Simulation summary

At the r2SCAN+rVV10 with HSE06 band edges level, Pm-3m SrZrO3(110) on P2/c ScNbO4(110) shows a ΔE<sub>v</sub> (SrZrO<sub>3</sub> relative to ScNbO<sub>4</sub>) of 0.884 eV and a ΔE<sub>c</sub> (SrZrO<sub>3</sub> relative to ScNbO<sub>4</sub>) of 0.597 eV.

At the r2SCAN+rVV10 with HSE06 band edges level, an InGaO<sub>3</sub>(11-20) [P6<sub>3</sub>/mmc]/BaSnO<sub>3</sub>(100) [Pm-3m] stack shows a ΔE<sub>v</sub> (InGaO<sub>3</sub> relative to BaSnO<sub>3</sub>) of -0.192 eV and a ΔE<sub>c</sub> (InGaO<sub>3</sub> relative to BaSnO<sub>3</sub>) of 0.521 eV.

According to r2SCAN+rVV10, P63mc AlN(0001)A on P-3m1 MgO2H2(0001) has a work of separation of 3.49 J/m^2, a minimum distance across the interface d<sub>min</sub> of 1.02 Å and an interface dipole of 2.24 eV.

According to hybrid DFT (HSE06), ordered CdTe<sub>0.5</sub>Se<sub>0.5</sub> (space group P-4m2, No. 115) has a computed band gap of 1.36 eV.

According to r2SCAN+rVV10, the Ta<sub>5</sub>N<sub>6</sub>(0001) [P6<sub>3</sub>/mcm]/La<sub>2</sub>O<sub>3</sub>(0001) [P-3m1] interface has a minimum distance across the interface d<sub>min</sub> of 1.93 Å and an interface dipole of 1.81 eV.

At the dielectric-dependent PBE0 level, the a-TaYO<sub>4</sub>/4H-SiC interface (remark: a learned potential made the glass) shows a computed band-gap energy of the gate insulator of 5.93 eV.

According to r2SCAN+rVV10, the FeRh(100) [Pm-3m]/KMnF<sub>3</sub>(100) [Pm-3m] interface has a minimum distance across the interface d<sub>min</sub> of 2.13 Å and an interface dipole of 0.508 eV.

At the r2SCAN+rVV10 with HSE06 band edges level, the W<sub>2</sub>B(101) [I4/mcm]/Ba<sub>2</sub>ZnSb<sub>2</sub>(110) [Ibam] contact (remark: this method failed a lab check: a barrier's change between two metals on one substrate) shows an n-type Schottky barrier of 0.335 eV and a p-type Schottky barrier of 0.280 eV.